1. C12H16AgBF4N4O2 (space group P-4): r2SCAN+rVV10 CBM effective mass 7.20 m₀
2. Ra2SrIrO6 (space group Fm-3m): r²SCAN CBM effective mass 1.10 m₀
3. YInS3 (space group P21/m): r2SCAN+rVV10 CBM effective mass 0.70 m₀
4. Ho3CuGeS7 (space group P63): r²SCAN CBM effective mass 0.71 m₀
5. RaLaFeO4 (space group I4mm): r2SCAN+U CBM effective mass 28.00 m₀
6. C12H14Br2I4N2Pb (space group P21/c): r2SCAN+rVV10 CBM effective mass 0.51 m₀
7. LaMg2CrH8 (space group P-3m1): r²SCAN CBM effective mass 1.40 m₀
8. Mg9Ge5 (space group R-3): r²SCAN CBM effective mass 0.23 m₀
9. Tb5DyN6 (space group C2/m): r²SCAN CBM effective mass 0.18 m₀
10. C8H14CaCl2N6O4 (space group P-1): r2SCAN+rVV10 CBM effective mass 24.00 m₀
11. Li3Sc2PuSe6 (space group C2/m): r²SCAN CBM effective mass 12.00 m₀
12. C5H18B9N (space group P-1): r2SCAN+rVV10 CBM effective mass 5.50 m₀